DFT results

Q: What does r2SCAN+rVV10 give for the etch step (*O)2Si(OH)2 + H2O(g) → (*O)Si(OH)3 + *OH (H2O breaking the Si-O back bond, with a neighbouring group of the surface as the proton's relay; once the site has reacted with 1 H2O) on amorphous SiO2 surface with 1.4 free OH/nm² (at the Si that starts bonded to O at 1.61, O at 1.63, O at 1.63 and O at 1.64 Å, whose 1.63 Å bond breaks, 1.45 nm² cell) (remark: one patch of a glass that a learned potential made; one site of one small amorphous model; other bonds change too; the surface is metastable, as it has a lower form)?
A: The ΔE_ZPE for forming the product from the separated reactants is 0.13 eV.

Task: estimate the r2SCAN+rVV10 result for the etch step (*N)SiF3 + HCl(g) → *NH + SiClF3(g) (HCl breaking the last Si-N back bond; once the site has reacted with 2 HF; the site also has a dative bond to *NH2) on a-Si3N4 with 4.3 NH2/nm² and 4.3 NH/nm² (at the Si that starts bonded to F at 1.61, F at 1.61, F at 1.63, N at 1.73 and N at 2.15 Å, whose 1.73 Å bond breaks, 1.16 nm² cell) (remark: its edge-sharing tetrahedra may be unusually reactive; one patch of a glass that a learned potential made; one site of one small amorphous model; the surface is metastable, as it has a lower form).
Answer: ΔZPE of reaction (isolated reactants to isolated products) 0.09 eV